{"compound": "TiCo7", "space_group": "Fm-3m", "method": "PBEsol", "lowest optical phonon at the zone centre (negative if imaginary) [cm⁻¹]": 113.7}
{"compound": "CaCu3Si2", "space_group": "P63/mmc", "method": "SevenNet-0 (machine-learned potential)", "lowest optical phonon at the zone centre (negative if imaginary) [cm⁻¹]": 33.10}
{"compound": "Lu4Co2NiZn", "space_group": "R-3m", "method": "SevenNet-l3i5 (machine-learned potential)", "lowest optical phonon at the zone centre (negative if imaginary) [cm⁻¹]": 59.21}
{"compound": "Cd3N2", "space_group": "R-3c", "method": "PET-OMat-S (machine-learned potential)", "lowest optical phonon at the zone centre (negative if imaginary) [cm⁻¹]": 67.15}
{"compound": "Cu5AgNi2", "space_group": "I4/mmm", "method": "SevenNet-l3i5 (machine-learned potential)", "lowest optical phonon at the zone centre (negative if imaginary) [cm⁻¹]": 107.8}
{"compound": "Sc2NiB4", "space_group": "Ibam", "method": "SevenNet-l3i5 (machine-learned potential)", "lowest optical phonon at the zone centre (negative if imaginary) [cm⁻¹]": 120.9}
{"compound": "ordered Sr0.25Ca0.75Po", "space_group": "Pm-3m", "method": "vdW-DF-C09", "lowest optical phonon at the zone centre (negative if imaginary) [cm⁻¹]": 37.14}
{"compound": "Rh3Au", "space_group": "Pm-3m", "method": "MACE-MPA-0 (machine-learned potential)", "lowest optical phonon at the zone centre (negative if imaginary) [cm⁻¹]": 113.7}
{"compound": "C15H10O2", "space_group": "P-1", "system": "P = 0.5 GPa", "method": "HSE06+D3(BJ)", "remark": "doubtful: the cell isn't fully relaxed", "lowest optical phonon at the zone centre (negative if imaginary) [cm⁻¹]": 38.52}
{"compound": "Au6NiBi", "space_group": "P4/mmm", "method": "PBEsol", "lowest optical phonon at the zone centre (negative if imaginary) [cm⁻¹]": 26.80}
{"compound": "BaSiSb2O8", "space_group": "C2/m", "method": "SevenNet-0 (machine-learned potential)", "lowest optical phonon at the zone centre (negative if imaginary) [cm⁻¹]": 34.66}
{"compound": "Ti3Ru2Cu", "space_group": "P-3m1", "method": "MACE-MPA-0 (machine-learned potential)", "lowest optical phonon at the zone centre (negative if imaginary) [cm⁻¹]": 73.88}
{"compound": "SiGe10C3", "space_group": "Imm2", "method": "PET-MAD-S 1.6 (machine-learned potential)", "lowest optical phonon at the zone centre (negative if imaginary) [cm⁻¹]": -592.1}
{"compound": "Co2Pt7", "space_group": "P-31m", "method": "PET-OMat-S (machine-learned potential)", "lowest optical phonon at the zone centre (negative if imaginary) [cm⁻¹]": 63.95}
{"compound": "Sr2Cu3GaSn4", "space_group": "P-4m2", "method": "PET-MAD-S 1.6 (machine-learned potential)", "lowest optical phonon at the zone centre (negative if imaginary) [cm⁻¹]": -29.04}
{"compound": "C24H16", "space_group": "P21", "system": "P = 8 GPa", "method": "rVV10", "lowest optical phonon at the zone centre (negative if imaginary) [cm⁻¹]": 46.63}